{"compound": "SiC", "space_group": "F-43m, #216", "system": "Be_Si substitutional defect at a 90° Shockley partial with C core, Burgers vector 1/6⟨112⟩, line along ⟨110⟩, glide plane (111), core structure: glide set, with the double-period reconstruction, one defect per 12.3 Å of line", "method": "r2SCAN", "remark": "this method missed its lab check in Si", "binding energy to the dislocation (positive if they attract, Fermi level 0.52 eV above the valence band) [eV]": 1.41, "binding energy to the dislocation (positive if they attract, Fermi level 1.72 eV above the valence band) [eV]": 0.37}